DFT results

When amorphous (Nb2O5)0.58(Bi2O3)0.42 is calculated with r²SCAN with HSE06's shift (remark: a learned potential made the glass), the calculated Tauc optical gap is 3.81 eV and the refractive index n at λ = 633 nm is 2.284. We ran r²SCAN on amorphous Mo62Si10B28 (at.%) (remark: a learned potential made the glass) and found that its density (d) is 8.455 g/cm^3 and its formation energy is -0.0876 eV per atom.